Crystal  Symmetry  System  Theory  Result
TiAgAl2  P4mm  neutral Ag vacancy, 32-atom cell  GGA-PBEsol  density of states within about 0.4 eV of the Fermi level 0.573 states/eV per atom
Zr3Nb2Ge3  P63/mcm  -  optB88-vdW  density of states within about 0.4 eV of the Fermi level 0.605 states/eV per atom
LaPd5  Cmmm  -  GGA-PBEsol  density of states within about 0.4 eV of the Fermi level 0.744 states/eV per atom
La8Bi2AsP3Te2  C2/m  -  HSE  density of states within about 0.4 eV of the Fermi level 0.281 states/eV per atom; shear modulus (Hill average) 38.63 GPa; Young's modulus (Hill average) 96.81 GPa; energy of mixing from La4BiAs2Te and La4BiP2Te in the P2/m structure 0.668 meV/atom; Poisson's ratio (Hill average) 0.253; longitudinal speed of sound in a polycrystal 4.249 km/s